Computed values

## Al3CoO6 in Ia-3, ion: Cu, by: interstitial, directions: 1
HSE06 (on a learned potential's structures, which DFT didn't relax again where its forces were small, with any size correction from that potential's own relaxations, and in HSE06's lattice) results
E_m (Cu_i, lowest-barrier path, HSE06): 1.61 eV

## ScLu3O6 in R-3, ion: Cu, by: interstitial, directions: 1
a search for hops corrected in HSE06 (with a learned potential, which alone relaxed some or all structures) results
E_m (Cu_i, lowest-barrier path, HSE06): 1.21 eV

## AlGaO3 in R-3, ion: Cu, by: interstitial, directions: 1
HSE06 (on a learned potential's structures, which DFT didn't relax again where its forces were small, with any size correction from that potential's own relaxations, and in HSE06's lattice) results
E_m (Cu_i, lowest-barrier path, HSE06): 1.25 eV

## zinc titanium nitride in Pna21
HSE06 (on a learned potential's structures, which DFT didn't relax again where its forces were small, with any size correction from that potential's own relaxations, and in HSE06's lattice) results
E_m (Cu_i, lowest-barrier path, HSE06): 0.31 eV

## AlVO3 in R-3, ion: Cu, by: interstitial, directions: 1
a search for hops corrected in HSE06 (with a learned potential, which alone relaxed some or all structures) results
remark: here with no correction for the supercell's size
E_m (Cu_i, lowest-barrier path, HSE06): 1.70 eV

## HfSiPO2N3 in P21/c, ion: Cu, by: interstitial, directions: 1
a search for hops corrected in HSE06 (with a learned potential, which alone relaxed some or all structures) results
E_m (Cu_i, lowest-barrier path, HSE06): 3.62 eV

## NiGeO3 in R-3, ion: Cu, by: interstitial, directions: 1
a search for hops corrected in HSE06 (with a learned potential, which alone relaxed some or all structures) results
E_m (Cu_i, lowest-barrier path, HSE06): 1.39 eV

## GaAl3O6 in Imm2
HSE06 (on a learned potential's structures, which DFT didn't relax again where its forces were small, with any size correction from that potential's own relaxations, and in HSE06's lattice) results
E_m (Cu_i, lowest-barrier path, HSE06): 3.62 eV

## orthorhombic calcium hafnium oxide in Pnma, ion: Cu, by: interstitial, directions: 1
a search for hops corrected in HSE06 (with a learned potential, which alone relaxed some or all structures) results
E_m (Cu_i, lowest-barrier path, HSE06): 0.51 eV

## Cd2Nb2O7 in I-42d, ion: Cu, by: interstitial, directions: 1
a search for hops corrected in HSE06 (with a learned potential, which alone relaxed some or all structures) results
remark: here with no correction for the supercell's size
E_m (Cu_i, lowest-barrier path, HSE06): 1.64 eV

## Sn3Mg2O8 in P4332, ion: Cu, by: interstitial, directions: 1
HSE06 (on a learned potential's structures, which DFT didn't relax again where its forces were small, with any size correction from that potential's own relaxations, and in HSE06's lattice) results
E_m (Cu_i, lowest-barrier path, HSE06): 2.09 eV

## Ti2ZrO6 in Pnma, ion: Cu, by: interstitial, directions: 1
a search for hops corrected in HSE06 (with a learned potential, which alone relaxed some or all structures) results
E_m (Cu_i, lowest-barrier path, HSE06): 2.60 eV